Simulation summary

formula & space group & case & method & remark & result \\
\hline
LaNi2P2 & I4/mmm & on the lattice of ZrNi2P2 & r²SCAN & - & theoretical band-gap energy 0.00 eV \\
Mg2Sc2Au3Zn & #115 & - & SG4 & - & DOS within ~0.2 eV of E_F 0.505 states/eV per atom \\
chalcopyrite CuGaTe2 & - & uniaxial strain ε = +1.5% along [001] & GGA-PBEsol & without LO-TO splitting & highest-frequency Γ mode without LO–TO splitting 205 cm⁻¹ \\
Sr3CaAu4As4 & #12 & - & PBEsol+D3(BJ) & doubtful: it includes the strain energy of another functional's geometry & ΔH_mix relative to SrAuAs (P63/mmc) and CaAuAs (P63/mmc) 4.112 meV atom⁻¹ \\
TiV2CN2 & #107 & - & LDA & - & mean atomic volume 8.7 Å^3/atom \\
GaBNSb & P3m1 & +3.6% biaxial strain in the (0001) plane & r²SCAN & - & resistivity ρ at 300 K 59.6 μΩ cm \\
Nb2IrPt5 & #139 & uniaxial strain ε = -2% along [100] & GGA-PBEsol & - & DOS within ~0.2 eV of E_F 0.943 states/eV per atom; strain energy 7.071 meV atom⁻¹; σ (uniaxial, tension positive) -7.717 GPa \\
Sc4GaB3O12 & #2 & - & HSE06 & - & theoretical minimum vertical band gap 5.166 eV \\